Calculated properties

crystal, case, functional, remark, result
gas-phase reaction HfF4(CO) → HfF4 + CO, -, PBE0-D3(BJ), not checked against measurements, bond dissociation enthalpy at 298 K 27.1 kJ mol⁻¹; reaction entropy at 298 K and 1 bar 122 J/(mol K)
gas-phase reaction GeMe3(iPr) → GeMe3 + iPr, -, ωB97M(2)//PBE0-D3(BJ), -, bond dissociation enthalpy at 298 K 317.0 kJ mol⁻¹
the gas-phase reaction AlCl3(py) → AlCl3 + pyridine, py: pyridine, CCSD(T)//PBE0-D3(BJ), -, bond dissociation enthalpy at 298 K 170.1 kJ mol⁻¹
the gas-phase reaction NbCl5(OMe2) → NbCl5 + Me2O, -, ωB97M(2)//PBE0-D3(BJ), not checked against measurements, bond dissociation enthalpy at 298 K 79.8 kJ mol⁻¹
gas-phase reaction Si3H8 → SiH2(SiH3) + SiH3, -, ωB97M(2)//PBE0-D3(BJ), -, bond dissociation enthalpy at 298 K 315.4 kJ mol⁻¹
gas-phase reaction Mo(NEtMe)6 → Mo(NEtMe)5 + NEtMe, -, PBE0-D3(BJ), not checked against measurements; the functionals disagree widely, bond dissociation enthalpy at 298 K 118.3 kJ mol⁻¹; reaction entropy at 298 K and 1 bar 256 J/(mol K)
gas-phase reaction ZrCl(OH)3 → Zr(OH)3 + Cl, -, ωB97M-V//PBE0-D3(BJ), not checked against measurements, bond dissociation enthalpy at 298 K 499.0 kJ mol⁻¹; Gibbs free energy of reaction at 298 K and 1 bar 462 kJ mol⁻¹; Gibbs free energy of reaction at 500 K and 1 bar 438 kJ mol⁻¹; Gibbs free energy of reaction at 700 K and 1 bar 414 kJ mol⁻¹
gas-phase reaction IrCp(C2H4)2 → IrCp(C2H4) + C2H4, -, ωB97M-V//PBE0-D3(BJ), not checked against measurements, bond dissociation enthalpy at 298 K 202.2 kJ mol⁻¹; Gibbs free energy of reaction at 298 K and 1 bar 150 kJ mol⁻¹; Gibbs free energy of reaction at 500 K and 1 bar 115 kJ mol⁻¹; Gibbs free energy of reaction at 700 K and 1 bar 80 kJ mol⁻¹
gas-phase reaction ScCl3(NMe3) → ScCl3 + NMe3, -, r²SCAN-D4//PBE0-D3(BJ), not checked against measurements, bond dissociation enthalpy at 298 K 171.5 kJ mol⁻¹
gas-phase reaction Ru(PF3)5 → Ru(PF3)4 + PF3, -, PBE0-D3(BJ), this method missed its lab check, bond dissociation enthalpy at 298 K 185.6 kJ mol⁻¹; reaction entropy at 298 K and 1 bar 192 J/(mol K)
the gas-phase reaction GaMe2(NiPr2) → GaMe2 + NiPr2, -, ωB97M-V//PBE0-D3(BJ), not checked against measurements, bond dissociation enthalpy at 298 K 326.3 kJ mol⁻¹; Gibbs free energy of reaction at 298 K and 1 bar 267 kJ mol⁻¹; Gibbs free energy of reaction at 500 K and 1 bar 227 kJ mol⁻¹; Gibbs free energy of reaction at 700 K and 1 bar 188 kJ mol⁻¹
gas-phase reaction Sn(OH)4 → Sn(OH)3 + OH, -, PBE0-D3(BJ), not checked against measurements, bond dissociation enthalpy at 298 K 354.4 kJ mol⁻¹; reaction entropy at 298 K and 1 bar 165 J/(mol K)
the gas-phase reaction Co(mmp)2 → Co(mmp) + mmp, mmp: 1-methoxy-2-methyl-2-propoxo, ωB97M(2)//PBE0-D3(BJ), not checked against measurements; a ground state's spin is unsure, bond dissociation enthalpy at 298 K 445.3 kJ mol⁻¹
gas-phase reaction WF5(OMe) → WF5 + OMe, -, PBE0-D3(BJ), not checked against measurements, bond dissociation enthalpy at 298 K 364.4 kJ mol⁻¹; reaction entropy at 298 K and 1 bar 184 J/(mol K)
gas-phase reaction Mo(NtBu)2(OEt)2 → Mo(NtBu)2(OEt) + OEt, -, r²SCAN-D4//PBE0-D3(BJ), not checked against measurements, bond dissociation enthalpy at 298 K 375.6 kJ mol⁻¹
gas-phase reaction Pd(mmp)2 → Pd(mmp) + mmp, mmp: 1-methoxy-2-methyl-2-propoxo, ωB97M(2)//PBE0-D3(BJ), not checked against measurements, bond dissociation enthalpy at 298 K 347.3 kJ mol⁻¹
gas-phase reaction Al(OEt)3 → Al(OEt)2 + OEt, -, ωB97M-V//PBE0-D3(BJ), not checked against measurements, bond dissociation enthalpy at 298 K 481.3 kJ mol⁻¹; Gibbs free energy of reaction at 298 K and 1 bar 420 kJ mol⁻¹; Gibbs free energy of reaction at 500 K and 1 bar 376 kJ mol⁻¹; Gibbs free energy of reaction at 700 K and 1 bar 331 kJ mol⁻¹
gas-phase reaction HfF2 → HfF + F, -, r²SCAN-D4//PBE0-D3(BJ), not checked against measurements; spin-orbit coupling is treated only roughly; the program warned about an electronic state, bond dissociation enthalpy at 298 K 665.7 kJ mol⁻¹
gas-phase reaction Rh(EtCp)(C2H4)2 → Rh(EtCp)(C2H4) + C2H4, -, ωB97M(2)//PBE0-D3(BJ), not checked against measurements, bond dissociation enthalpy at 298 K 178.5 kJ mol⁻¹
gas-phase reaction Mg(CF3)2 → Mg(CF3) + CF3, -, PBE0-D3(BJ), not checked against measurements, bond dissociation enthalpy at 298 K 242.8 kJ mol⁻¹; reaction entropy at 298 K and 1 bar 161 J/(mol K)
gas-phase reaction Sn(NH2)(NMe2)3 → Sn(NH2)(NMe2)2 + NMe2, -, CCSD(T)//PBE0-D3(BJ), not checked against measurements, bond dissociation enthalpy at 298 K 246.9 kJ mol⁻¹
gas-phase reaction NbOCl3 → NbOCl2 + Cl, -, ωB97M(2)//PBE0-D3(BJ), not checked against measurements, bond dissociation enthalpy at 298 K 435.3 kJ mol⁻¹
gas-phase reaction BiCl2(SH) → BiCl2 + SH, -, ωB97M(2)//PBE0-D3(BJ), not checked against measurements, bond dissociation enthalpy at 298 K 225.3 kJ mol⁻¹
gas-phase reaction ReBr → Re + Br, -, ωB97M-V//PBE0-D3(BJ), a ground state's spin is unsure, bond dissociation enthalpy at 298 K 232.9 kJ mol⁻¹; Gibbs free energy of reaction at 298 K and 1 bar 206 kJ mol⁻¹; Gibbs free energy of reaction at 500 K and 1 bar 188 kJ mol⁻¹; Gibbs free energy of reaction at 700 K and 1 bar 170 kJ mol⁻¹
gas-phase reaction Mg(MeCp)2 → Mg(MeCp) + MeCp, -, PBE0-D3(BJ), not checked against measurements, bond dissociation enthalpy at 298 K 316.2 kJ mol⁻¹; reaction entropy at 298 K and 1 bar 193 J/(mol K)
gas-phase reaction SiCl3(NHEt) → SiCl3 + NHEt, -, CCSD(T)//PBE0-D3(BJ), not checked against measurements, bond dissociation enthalpy at 298 K 438.2 kJ mol⁻¹
the gas-phase reaction Fe(C2H4)(CO)4 → Fe(C2H4)(CO)3 + CO, -, PBE0-D3(BJ), this method missed its lab check; a ground state's spin is unsure, bond dissociation enthalpy at 298 K 142.6 kJ mol⁻¹; reaction entropy at 298 K and 1 bar 195 J/(mol K)
gas-phase reaction Fe(CO)4(PH3) → Fe(CO)3(PH3) + CO, -, PBE0-D3(BJ), this method missed its lab check; a ground state's spin is unsure, bond dissociation enthalpy at 298 K 154.9 kJ mol⁻¹; reaction entropy at 298 K and 1 bar 194 J/(mol K)
gas-phase reaction Ta(OH) → Ta + OH, -, ωB97M-V//PBE0-D3(BJ), not checked against measurements; spin-orbit coupling is treated only roughly, bond dissociation enthalpy at 298 K 446.4 kJ mol⁻¹; Gibbs free energy of reaction at 298 K and 1 bar 414 kJ mol⁻¹; Gibbs free energy of reaction at 500 K and 1 bar 391 kJ mol⁻¹; Gibbs free energy of reaction at 700 K and 1 bar 367 kJ mol⁻¹
gas-phase reaction BMe3(SMe2) → BMe3 + Me2S, -, ωB97M(2)//PBE0-D3(BJ), this method missed its lab check, bond dissociation enthalpy at 298 K 33.8 kJ mol⁻¹
the gas-phase reaction ZnCl(OiPr) → Zn(OiPr) + Cl, -, PBE0-D3(BJ), -, bond dissociation enthalpy at 298 K 431.7 kJ mol⁻¹; reaction entropy at 298 K and 1 bar 132 J/(mol K)
gas-phase reaction SeHCl → SeCl + H, -, CCSD(T)//PBE0-D3(BJ), -, bond dissociation enthalpy at 298 K 300.2 kJ mol⁻¹